Calculated properties

Task: estimate the DFT-HSE06 result for a neutral yttrium monovacancy in In1 Se3 Y1 (R3c) (30-atom cell).
Answer: average outward displacement of the defect's nearest neighbors 0.023 angstrom and largest host-atom relaxation distance 2.173 angstrom

Task: estimate the PBEsol+DMFT result for substitutional cobalt on the scandium site in rock-salt scandium monosulphide (Fm-3m) (1 in 16).
Answer: maximum dynamically screened moment of a d shell in the paramagnetic state 0.128 μ_B and maximum equal-time d-shell moment 1.366 μ_B

Task: estimate the WC result for Ca substituting for K in KNbO3 (P4mm) (25% Ca) (remark: doubtful).
Answer: total spin moment per cell 0.000 μ_B and largest atomic spin magnetic moment 0.000 μ_B

Q: What does DFT (LDA) give for Ag2 Cl3 Rb1 (Immm)?
A: The theoretical lowest direct bandgap is 1.851 eV.